Computed values

## Au6Cu5In, (001) film, about 13 Å thick ({110} on the underlying cubic axes), with Ni for the outermost Au
DFT-r2SCAN results
N(E) within ~0.2 eV of EF: 0.448 states/eV per atom